When a surface O atom (bonded to 2 H and Zn; donating an H bond to F, donating an H bond to O; 0.6 Å above the adsorbate-free surface's top heavy atom) beside reacted ClF3 (split into ClF2 (on O and Zn) and F (on Zn)) on hydroxylated wz-ZnO(0001) (5.6 μ-OH nm⁻²) (0.92 nm⁻² coverage) is calculated with r²SCAN ΔSCF on r²SCAN+rVV10 geometries (remark: its lab check passed, but had no case like this; the slab has an unscreened polarization field; other products may be lower), the O 1s final-state shift vs. the substrate line is 1.92 eV.